TaCoTe2 (space group Pmna) by r2SCAN+rVV10 → largest atomic magnetic moment 1.05 μ_B, μ_0M_s 0.00 T, unsigned degree of spin polarisation at E_F 0.00 %, E(lowest non-FM order) − E(FM) -5 meV per magnetic atom
FeLiO2 (space group Fd-3m) by r2SCAN+U → largest atomic magnetic moment 4.00 μ_B, μ_0M_s 1.59 T, E(lowest non-FM order) − E(FM) 2 meV per magnetic atom; vs experiment: FeLiO2 (tetragonal, I41/amd): ordered moment 4.5 μB (for Fe, 77 K)
Co9Pd2Al5Te2 (space group I4/mmm) by r²SCAN (remark: the magnetic order is undecided) → largest atomic magnetic moment 2.26 μ_B, μ_0M_s 0.00 T, unsigned degree of spin polarisation at E_F 0.00 %, E(lowest non-FM order) − E(FM) -8 meV per magnetic atom
AlCe2N3 (space group C2/c) by r²SCAN (remark: the magnetic order is undecided) → largest atomic magnetic moment 0.90 μ_B, μ_0M_s 0.27 T, E(lowest non-FM order) − E(FM) 3 meV per magnetic atom
Nd2La3Ge3 (space group P63/mcm) by r²SCAN (remark: 4f moments left out) → largest atomic magnetic moment 0.25 μ_B, μ_0M_s 0.13 T, unsigned degree of spin polarisation at E_F 36 %, E(lowest non-FM order) − E(FM) 8 meV per magnetic atom
W9O25 (space group P2/m) by HSE → largest atomic magnetic moment 0.24 μ_B, μ_0M_s 0.04 T
Fe22GaB6 (space group Fm-3m) by r²SCAN → largest atomic magnetic moment 3.10 μ_B, μ_0M_s 2.09 T, unsigned degree of spin polarisation at E_F 44 %, E(lowest non-FM order) − E(FM) 85 meV per magnetic atom
SnPd6Co3Fe2 (space group P4/mmm) by r²SCAN (remark: the magnetic order is undecided) → largest atomic magnetic moment 3.02 μ_B, μ_0M_s 0.85 T, unsigned degree of spin polarisation at E_F 48 %, E(lowest non-FM order) − E(FM) -1 meV per magnetic atom
In2Mn3Te3O18 (space group R32) by r²SCAN (remark: the magnetic order is undecided) → largest atomic magnetic moment 2.41 μ_B, μ_0M_s 0.12 T, E(lowest non-FM order) − E(FM) -4 meV per magnetic atom
Sc3FeNiLi3O8 (space group C2) by r2SCAN+U → largest atomic magnetic moment 3.38 μ_B, E(lowest non-FM order) − E(FM) -31 meV per magnetic atom
TcHg6Ag16NaSi8O32 (space group C2) by r²SCAN (remark: the magnetic order is undecided) → largest atomic magnetic moment 2.10 μ_B, μ_0M_s 0.05 T, E(lowest non-FM order) − E(FM) 0.0 meV per magnetic atom
Sn4CuNi17Te2Se2 (space group P4mm) by r²SCAN (remark: the magnetic order is undecided) → largest atomic magnetic moment 0.29 μ_B, μ_0M_s 0.02 T, unsigned degree of spin polarisation at E_F 6 %, E(lowest non-FM order) − E(FM) 0.0 meV per magnetic atom
Nb20Co3Pt6Al (space group Pm) by r²SCAN → largest atomic magnetic moment 1.52 μ_B, μ_0M_s 0.05 T, E(lowest non-FM order) − E(FM) -11 meV per magnetic atom
A-Gd2O3 by r2SCAN+rVV10 → largest atomic magnetic moment 6.84 μ_B, μ_0M_s 0.00 T, E(lowest non-FM order) − E(FM) -5 meV per magnetic atom
Ag3OsO6 (space group R-3) by r²SCAN → largest atomic magnetic moment 0.16 μ_B, μ_0M_s 0.09 T, unsigned degree of spin polarisation at E_F 75 %, E(lowest non-FM order) − E(FM) 5 meV per magnetic atom
MnAsO4 (space group P21/c) by r²SCAN → largest atomic magnetic moment 3.24 μ_B, μ_0M_s 0.00 T, E(lowest non-FM order) − E(FM) -1 meV per magnetic atom
Ba3GeO (space group R-3) by r²SCAN (remark: the magnetic order is undecided) → largest atomic magnetic moment 0.21 μ_B, μ_0M_s 0.00 T, unsigned degree of spin polarisation at E_F 0.00 %, E(lowest non-FM order) − E(FM) -1 meV per magnetic atom
Nb5S8 (space group P312) by r2SCAN+rVV10 (remark: the magnetic order is undecided) → largest atomic magnetic moment 1.07 μ_B, μ_0M_s 0.02 T, unsigned degree of spin polarisation at E_F 27 %, E(lowest non-FM order) − E(FM) -6 meV per magnetic atom
Cr2Mg3O8 (space group Cmce) by r2SCAN+U → largest atomic magnetic moment 0.85 μ_B, μ_0M_s 0.16 T, E(lowest non-FM order) − E(FM) 5 meV per magnetic atom
K18Ni10Sn11O40 (space group P1) by r2SCAN+U (remark: the magnetic order is undecided) → largest atomic magnetic moment 1.70 μ_B, μ_0M_s 0.00 T, E(lowest non-FM order) − E(FM) -1 meV per magnetic atom
Fe5CuO9 (space group P-1) by r2SCAN+U → largest atomic magnetic moment 3.89 μ_B, μ_0M_s 0.23 T, E(lowest non-FM order) − E(FM) -252 meV per magnetic atom
Ni6IrIn (space group Fm-3m) by r²SCAN → largest atomic magnetic moment 0.55 μ_B, μ_0M_s 0.41 T, unsigned degree of spin polarisation at E_F 30 %, E(lowest non-FM order) − E(FM) 19 meV per magnetic atom
TiB3O6 (space group P63/m) by r²SCAN → largest atomic magnetic moment 0.43 μ_B, μ_0M_s 0.00 T, E(lowest non-FM order) − E(FM) -26 meV per magnetic atom
TiCr2O5 (space group Cmcm) by r2SCAN+U → largest atomic magnetic moment 2.40 μ_B, μ_0M_s 0.79 T, E(lowest non-FM order) − E(FM) 4 meV per magnetic atom